DFT-LDA run on TaZrS4 [P2/m], neutral S vacancy (next to 1 Ta and 2 Zr), 24-atom cell, from the pure elements (remark: doubtful: it includes the strain energy of another functional's geometry) finished: defect formation energy = 3.66 eV
rVV10 run on orthorhombic WPd₂ [#71], neutral palladium-on-tungsten antisite defect, Pd-rich case, periodic cell with 27 atoms (remark: doubtful: it includes the strain energy of another functional's geometry) finished: defect formation energy = 0.07 eV
r2SCAN meta-GGA run on hexagonal Mg₁₄MnBi [#187], neutral manganese-on-magnesium antisite defect (next to 10 Mg and 2 Mn), 32-atom supercell, elemental reference states finished: defect formation energy = 0.27 eV
PET-OMat-S (machine-learned potential) run on tetragonal RhPd₂In₄ [#139], neutral palladium vacancy, 28-atom supercell, elemental reference states finished: defect formation energy = 0.81 eV
r2SCAN+rVV10 run on cubic Mn₂O₃, neutral oxygen vacancy, O-rich case, periodic cell with 40 atoms finished: defect formation energy = 3.80 eV
HSE06 hybrid DFT run on cubic Cs₂RbGaF₆ [#225], neutral cesium-on-rubidium antisite defect, 40-atom supercell, elemental reference states (remark: doubtful: it includes the strain energy of another functional's geometry) finished: defect formation energy = 0.49 eV
DFT (PBEsol) run on trigonal HfZr₄TiN₆ [#156], neutral zirconium vacancy (site 2 of 4), 36-atom supercell, elemental reference states finished: defect formation energy = 3.59 eV
PET-OMat-S (machine-learned potential) run on tetragonal Be₄B [#129], neutral boron vacancy, B-rich case, periodic cell with 40 atoms finished: defect formation energy = 1.87 eV
r2SCAN meta-GGA run on tetragonal CdPbAs₂ [#122], neutral arsenic-on-cadmium antisite defect, 32-atom supercell, elemental reference states finished: defect formation energy = 1.54 eV
SCAN+rVV10 run on rhombohedral Ga₃Al₄P₇ [#146], neutral phosphorus-on-aluminum antisite defect (site 2 of 2), 28-atom supercell, elemental reference states (remark: doubtful: it includes the strain energy of another functional's geometry) finished: defect formation energy = 3.65 eV
HSE06 hybrid DFT run on AuCu2Sn3 [R-3c], neutral Sn vacancy, 24-atom cell, from the pure elements (remark: doubtful: it includes the strain energy of another functional's geometry) finished: defect formation energy = 1.30 eV
DFT (PBEsol) run on tetragonal Ca₄PtBiO [#107], neutral bismuth vacancy, 35-atom supercell, elemental reference states finished: defect formation energy = 2.66 eV
DFT (PBEsol) run on rhombohedral Ba₂Pt₆GaGe [#166], neutral platinum vacancy, 30-atom supercell, elemental reference states finished: defect formation energy = 1.08 eV
optB86b-vdW run on CaNi5Al7 [Imm2], neutral Al-on-Ni antisite (next to 6 Al and 4 Ni), 26-atom cell, from the pure elements (remark: doubtful: it includes the strain energy of another functional's geometry) finished: defect formation energy = -0.09 eV
r2SCAN meta-GGA run on orthorhombic Sc₄Sb₃Se [#65], neutral hydrogen at an interstitial site, 32-atom supercell, elemental reference states finished: defect formation energy = 0.59 eV
HSE06 hybrid DFT run on tetragonal MgZn₂Te₃ [#119], neutral fluorine at an interstitial site, 30-atom supercell, elemental reference states (remark: doubtful: it includes the strain energy of another functional's geometry) finished: defect formation energy = -2.40 eV
r2SCAN+D4 run on rhombohedral Cu₂TeBr₆ [#148], neutral bromine vacancy, 36-atom supercell, elemental reference states finished: defect formation energy = 1.70 eV
DFT (PBEsol) run on trigonal V₃WAl₂C₂ [#156], neutral tungsten-on-aluminum antisite defect (next to 6 Al and 6 V), 32-atom supercell, elemental reference states finished: defect formation energy = 1.57 eV
r2SCAN meta-GGA run on Mg4Ag3 [R-3], neutral Mg-on-Ag antisite, 28-atom cell, Ag-rich finished: defect formation energy = 0.79 eV
HSE06+D3(BJ) run on monoclinic ordered HfSSe₀.₆Te₀.₄ [#8], neutral tellurium-on-selenium antisite defect (site 3 of 3), 30-atom supercell, elemental reference states (remark: doubtful: it includes the strain energy of another functional's geometry) finished: defect formation energy = 0.80 eV
r2SCAN meta-GGA run on EuCl2 [Pnma], neutral Cl vacancy (3-fold site), 24-atom cell, Eu-rich finished: defect formation energy = 0.50 eV
optB88-vdW run on trigonal ZrSn₃S₇Se [#156], neutral lithium at an interstitial site, 36-atom supercell, elemental reference states (remark: doubtful: it includes the strain energy of another functional's geometry) finished: defect formation energy = -1.64 eV
HSE06 hybrid DFT run on La2Pd2Bi [P4/mbm], neutral Bi-on-Pd antisite, 30-atom cell, from the pure elements (remark: doubtful: it includes the strain energy of another functional's geometry) finished: defect formation energy = 0.64 eV
HSE06 hybrid DFT run on tetragonal MnCo₂Al₃ [#123], neutral aluminum-on-manganese antisite defect, 24-atom supercell, elemental reference states (remark: doubtful: it includes the strain energy of another functional's geometry) finished: defect formation energy = -0.08 eV